WC run on AlAg2Sc [Fm-3m] finished: density of states within about 0.2 eV of the Fermi level = 0.394 states/eV per atom, mean Fermi velocity = 6.123 10⁵ m/s
MACE-MPA-0 (machine-learned potential) run on Au3Ir3Mn2 [P-4m2] finished: shear modulus (Hill average) = 66.46 GPa, Young's modulus (Hill average) = 177.9 GPa, elastic constant C11 = 244.7 GPa, elastic constant C12 = 151.2 GPa, elastic constant C13 = 151.8 GPa, elastic constant C33 = 256.8 GPa